Simulation summary

Within PBEsol, Cr on Ge's site in diamond-cubic Ge [Fd-3m] (charge -1, 3 unpaired electrons) (remark: from a small supercell, whose images affect the defect strongly) is found to have a distance from Cr to Ge (the 3 nearest Ge) of 2.41 Å and a distance from Cr to Ge (the 4th nearest Ge) of 2.41 Å.